formula	symmetry	system	method	result
Au2Zn3	Fdd2	-	PET-MAD-S 1.6 (machine-learned potential)	volume per atom 15.6 Å³/atom
intermetallic CoCuIn<sub>2</sub>	P6/mmm	-	r2SCAN+rVV10	electronic DOS in a window of about ±0.4 eV centered on the Fermi energy 0.358 states/eV per atom; spin polarization around the Fermi energy -26.40 %; largest on-site spin moment 1.632 μB
RbGaF<sub>3</sub> (rubidium gallium fluoride)	P-1	-	r2SCAN	volume per atom 18.8 Å³/atom
intermetallic BaGa<sub>3</sub>	P6<sub>3</sub>/mmc	(10-11)-oriented surface, 14.5 Å thick	PBEsol	workfunction 3.56 eV
ordered Cs<sub>0.5</sub>Rb<sub>0.5</sub>CdSb<sub>0.75</sub>As<sub>0.25</sub>	I4mm	-	HSE06	volume per atom 35.0 Å³/atom
intermetallic Ti<sub>2</sub>ZnAl	P4/mmm	(110)-oriented surface, 3.9 Å thick	LDA	electronic DOS in a window of about ±0.2 eV centered on the Fermi energy 1.810 states/eV per atom
CoNi3Cu2	P3m1	(11-20) surface, 4.9 Å film	r2SCAN+rVV10	electronic DOS in a window of about ±0.2 eV centered on the Fermi energy 0.759 states/eV per atom; spin polarization around the Fermi energy -58.39 %; largest on-site spin moment 2.112 μB
intermetallic MoRu<sub>2</sub>Co	P-6m2	-	r2SCAN+rVV10	ΔE<sub>f</sub> 0.17 eV/atom